Computed values

Hf₂CN [R-3m, No. 166], neutral point defect N_C, 28-atom host supercell, chemical potentials taken from the elemental phases
functional: TPSS
remark: doubtful: it includes the strain energy of another functional's geometry
formation energy E_f: -1.4 eV

Hf₄ZrNbN₆ [P3m1, No. 156], neutral point defect Nb_Hf (site 3 of 4), 36-atom host supercell, chemical potentials taken from the elemental phases
functional: PET-OMAD-S (machine-learned potential)
formation energy E_f: 1.4 eV

PtSiS [P2₁3, No. 198], neutral point defect V_Pt, 24-atom host supercell, chemical potentials taken from the elemental phases
functional: PBEsol
remark: doubtful: it includes the strain energy of another functional's geometry
formation energy E_f: 4.6 eV

1T-PtTe₂, neutral point defect Oᵢ, 27-atom cell, Te-rich growth conditions
functional: PBE
remark: doubtful: it includes the strain energy of another functional's geometry
formation energy E_f: 0.4 eV

MgCdZn₃Se₅ [Imm2, No. 44], neutral point defect V_Se (site 2 of 5), 30-atom host supercell, chemical potentials taken from the elemental phases
functional: r2SCAN
formation energy E_f: 3.9 eV

MgO [Fm-3m, No. 225], neutral point defect V_O, 54-atom cell, Mg-rich growth conditions
functional: MACE-MPA-0 (machine-learned potential)
formation energy E_f: 1.8 eV

WTiO₄ [Pnc2, No. 30], neutral point defect Ti_W, 24-atom host supercell, chemical potentials taken from the elemental phases
functional: r2SCAN
remark: doubtful: it includes the strain energy of another functional's geometry
formation energy E_f: -4.6 eV

La₂Ti₂SiO₉ [C2/m, No. 12], neutral point defect Siᵢ, 28-atom host supercell, chemical potentials taken from the elemental phases
functional: PBEsol
formation energy E_f: 2.8 eV

CaMgZn₄As₄ [P-1, No. 2], neutral point defect As_Zn (4-fold site), 30-atom host supercell, chemical potentials taken from the elemental phases
functional: BLYP
remark: doubtful: it includes the strain energy of another functional's geometry
formation energy E_f: 2.6 eV

Si₃Ge₂Sn [P3m1, No. 156], neutral point defect V_Si (next to 3 Si and 1 Sn), 24-atom host supercell, chemical potentials taken from the elemental phases
functional: LDA
remark: doubtful: it includes the strain energy of another functional's geometry
formation energy E_f: 1.3 eV

InGaAl₂O₆ [R3, No. 146], neutral point defect In_Ga, 40-atom host supercell, chemical potentials taken from the elemental phases
functional: PBEsol
formation energy E_f: 1.0 eV

rock-salt BaO [Fm-3m, No. 225], neutral point defect V_O, 32-atom cell, Ba-rich growth conditions
functional: SevenNet-l3i5 (machine-learned potential)
formation energy E_f: -0.2 eV